At the GGA-PBE level, orthorhombic TaNb2P3 in Fdd2 (+1.5% shear strain between [010] and [001]) shows an E_strain of 1.167 meV/atom and a tangential stress of 1.591 GPa.
At the MACE-MPA-0 (machine-learned potential) level, Ir3In in Pm-3m shows a volume of 15.8 Å³ per atom.
According to PBE+U, monoclinic Rb4V2O7 in C2/m has a volume of 20.5 Å³ per atom.
According to SCAN, 24R-SiC in R3m (+3% biaxial strain in the (0001) plane) has a conduction-band effective mass of 0.41 mₑ. In the lab, unstrained SiC (α, P63mc) shows an electron mass of 0.6 m_e (averaged effective mass).
According to r²SCAN, ferroelectric LiNbO3 in R3c (-3% uniaxial strain along [1-100], other dimensions held) has a m_h* (harmonic average over directions) of 1.903 mₑ, an E_strain of 6.615 meV/atom and a stress along the uniaxial loading direction (positive for tension) of -6.898 GPa.
According to RPBE, cubic Mg3ZnS4 in Pm-3m (-0.75% biaxial strain in the (001) plane) has a volume of 17.9 Å³ per atom.
According to GGA-PBEsol, a two-dimensional crystal of Si has an average in-plane Young's modulus Y_2D of 70.31 N/m.
According to GGA-PBEsol, rhombohedral Mo6SbSe8 in R-3 has a volume of 20.0 Å³ per atom.
According to GGA-PBE, rhombohedral MgZn3O4 in R3m (-1% biaxial strain in the (10-10) plane) has a conduction-band effective mass of 0.19 mₑ.
At the LDA level, tetragonal PtAl2 in I4/mmm (-2% biaxial strain in the (001) plane) shows a DOS within ~0.2 eV of E_F of 0.230 states/eV per atom and an average Fermi velocity of 9.751 10⁵ m/s.
At the GGA-PBEsol level, orthorhombic SnSiO4 in Cmmm (-2% biaxial strain in the (001) plane) shows a distance from Si to its farthest first-shell neighbor of 1.873 Å and a strain perpendicular to the (001) plane of 1.446 %.
According to GGA-PBE, rhombohedral LiCuCl2 in R-3m has a conduction-band effective mass of 0.39 mₑ.
According to GGA-PBEsol, TiPt2PdSi4 in Pm has a DOS within ~0.2 eV of E_F of 0.571 states/eV per atom.
According to PET-OMAD-S (machine-learned potential), tetragonal Na2SnPbI6 in P4/m has a volume of 42.7 Å³ per atom.
At the SevenNet-l3i5 (machine-learned potential) level, orthorhombic BaCaH4 in Pmn21 (remark: without LO-TO splitting) shows a highest phonon wavenumber at q = 0 (without LO–TO splitting) of 1038 cm⁻¹.
At the SevenNet-0 (machine-learned potential) level, orthorhombic InGaPAs in I212121 (-1% uniaxial strain along [010]) shows an E_strain of 0.432 meV/atom and a stress along the uniaxial loading direction (positive for tension) of -0.551 GPa.
At the MACE-MPA-0+D3(BJ) (machine-learned potential) level, trigonal CdHgSeTe in P3m1 shows a volume of 32.3 Å³ per atom.
At the rigid-ion Morse (force field) level, cubic CaTiO3 in Pm-3m shows a speed of sound (longitudinal, polycrystalline) of 8.959 km s⁻¹, an isotropic aggregate V_S of 5.149 km s⁻¹ and a Debye temperature from elastic constants of 756.7 K. Experiment gives CaTiO3 (perovskite, Pnma) a longitudinal speed of sound of 8.84 km/s (isotropic aggregate value), a transverse speed of sound of 5.07 km/s (isotropic aggregate) and a Debye temperature of 750 K (from elastic constants, from room-temperature mean sound velocity).
At the GGA-PBE level, tetragonal ScAlO3 in P4/mbm shows a conduction-band effective mass of 0.82 mₑ.
According to GW (G₀W₀@PBEsol), orthorhombic Li2PdO2 in Immm has a calculated E_g (direct) of 3.434 eV.
According to r²SCAN, monoclinic LiCdCoF6 in C2/c has a net spin moment of 0.44 μB/atom.
According to GGA-PBEsol, hexagonal Ru6Ge2Si in P-6 (+1% biaxial strain in the (0001) plane, other dimensions held) has a DOS within ~0.2 eV of E_F of 0.819 states/eV per atom, an E_strain of 4.721 meV/atom and a mean biaxial stress (tension positive) of 5.392 GPa.
According to r²SCAN, HfZrSi2O8 in Cm has a calculated bandgap energy of 4.69 eV.
According to r2SCAN+rVV10, CdGeSe2 in P-6m2 has a density of 4.631 g/cm³, a ⟨d_NN⟩ of 2.594 Å, a lattice constant a of 4.110 Å, a c of 16.81 Å and a mean bond length between the Ge site and its 3 nearest neighbours of 2.648 Å.